Crystal, Space group, System, Method, Result
Ni7Al intermetallic, I4/mmm, "(100) surface, 3.5 Å film", r²SCAN+rVV10, density of states within about 0.2 eV of the Fermi level 1.028 states/eV per atom; spin polarisation near the Fermi level -66.18 %; largest spin moment on one atom 0.837 μB
CoAg2CuSn4 intermetallic, P2/m, "neutral Co_Ag defect (next to 2 Co and 6 Sn), 32-atom cell", r²SCAN, density of states within about 0.4 eV of the Fermi level 0.503 states/eV per atom
CaLaPd4Ga2 intermetallic, -, "(11-20)-oriented slab, about 9 Å thick, with Mg for the outermost Ca", GGA-PBEsol, mean distance to the nearest neighbour 2.638 Å; height between the outermost atoms 6.707 Å; distance from a replaced site to the nearest atom of the rest of the film 2.810 Å
YNi3Zn2 intermetallic, Cmmm, "Ti_Y defect, 1 in 6", HSE, density of states within about 0.4 eV of the Fermi level 0.450 states/eV per atom